Computed values

Calculations on Ga on the C site (Ga<sub>C</sub>) in 3C-SiC (defect conc. 1E20/cm3, q = +2, 3 unpaired e⁻, excl. free-carrier scattering) with r²SCAN + T-matrix and Boltzmann transport (remark: this method missed its lab check on dopants that give free carriers; leaves out scattering by the defect's spin or reorientation; may not be converged in the phonon mesh) yield a lattice thermal conductivity at 300 K with defect scattering from the mass difference only of 244 W m⁻¹ K⁻¹. Calculations on a Mo substitutional (Mo<sub>C</sub>) in diamond (C) (q = +1, S = 1/2, no scattering by free electrons or holes) with HSE06 (partly with r²SCAN force constants) + T-matrix and Boltzmann transport (remark: the same calculation in r2SCAN missed its lab check on dopants that give free carriers; leaves out scattering by the defect's spin or reorientation; rough, as it's largely extrapolated to long waves; rough, as its electronic state depends on the k-points) yield a lattice thermal conductivity at 300 K for a defect concentration of 1 × 10²¹ cm⁻³ of 61.5 W m⁻¹ K⁻¹. With PBEsol (partly with r²SCAN force constants) + T-matrix and Boltzmann transport, we obtain for the Li interstitial (Li<sub>i</sub>) in zinc-blende GaAs (charge state +1, free-carrier scattering neglected, defect concentration 1 × 10²⁰ cm⁻³) (remark: the same calculation in r2SCAN missed its lab check on dopants that give free carriers; the defect's scattering is probably a little low) a lattice thermal conductivity at 300 K with defect scattering from force-constant changes only (defect mass neglected) of 30.9 W m⁻¹ K⁻¹. With PBEsol (partly with r²SCAN force constants) + T-matrix and Boltzmann transport, we obtain for S on N's site in wurtzite AlN (P63mc) (charge +1, no free-carrier scattering, 1e20 defects/cm³, averaged over directions) (remark: the same calculation in r2SCAN missed its lab check on dopants that give free carriers) a lattice thermal conductivity at 300 K with defect scattering from the mass difference only of 261 W m⁻¹ K⁻¹. With PBEsol (partly with r²SCAN force constants) + T-matrix and Boltzmann transport, we obtain for B on the Ga site (B<sub>Ga</sub>) in ZnInGaO<sub>4</sub> (R3m) (chemically ordered cell, 1E20 defects/cc, each of charge +2, B relaxes away from the substitutional site, carrier scattering of phonons omitted, direction-averaged) (remark: the same calculation in r2SCAN missed its lab check on dopants that give free carriers; the defect's scattering is probably a little low; the real, disordered material conducts heat much less well) a lattice thermal conductivity κ<sub>L</sub> at 300 K for a boundary mean free path of 20 nm of 4.19 W m⁻¹ K⁻¹, a lattice thermal conductivity κ<sub>L</sub> at 300 K for a boundary mean free path of 100 nm of 6.61 W m⁻¹ K⁻¹ and a lattice thermal conductivity κ<sub>L</sub> at 300 K for a boundary mean free path of 1000 nm of 10.7 W m⁻¹ K⁻¹. With PBEsol (partly with r²SCAN force constants) + T-matrix and Boltzmann transport, we obtain for Ga on the Si site (Ga<sub>Si</sub>) in zinc-blende Ge<sub>0.5</sub>Si<sub>0.5</sub> (ordered structure, -1 charge state, electron-phonon scattering neglected) (remark: the same calculation in r2SCAN missed its lab check on dopants that give free carriers; the real, disordered material conducts heat much less well) a lattice thermal conductivity (LTC) with 1 × 10^17 defects/cm^3 at T = 300 K of 109 W m⁻¹ K⁻¹, a phononic thermal conductivity at 300 K with 1 × 10¹⁸ defects per cubic centimeter of 107 W m⁻¹ K⁻¹, a κ<sub>L</sub> at 300 K with 1 × 10¹⁹ defects/cm³ of 97.2 W m⁻¹ K⁻¹, a lattice contribution to the thermal conductivity at 300 K with 1 × 10²⁰ defects per cm³ of 64.4 W m⁻¹ K⁻¹ and a lattice thermal conductivity at 300 K for a defect concentration of 1 × 10²¹ cm⁻³ of 30.3 W m⁻¹ K⁻¹. With HSE06 (partly with r²SCAN force constants) + T-matrix and Boltzmann transport, we obtain for Sn on the Al site (Sn<sub>Al</sub>) in sapphire (Al<sub>2</sub>O<sub>3</sub>) (direction-averaged, q = -1, n<sub>def</sub> = 1e20 cm⁻³, carrier-phonon scattering not included) (remark: the same calculation in r2SCAN missed its lab check on dopants that give free carriers; the defect's scattering is probably a little low; may not be converged in the phonon mesh) a lattice thermal conductivity κ<sub>L</sub> at 300 K for a boundary mean free path of 20 nm of 10.1 W m⁻¹ K⁻¹, a lattice thermal conductivity κ<sub>L</sub> at 300 K for a boundary mean free path of 100 nm of 15.0 W m⁻¹ K⁻¹ and a lattice thermal conductivity κ<sub>L</sub> at 300 K for a boundary mean free path of 1000 nm of 20.9 W m⁻¹ K⁻¹.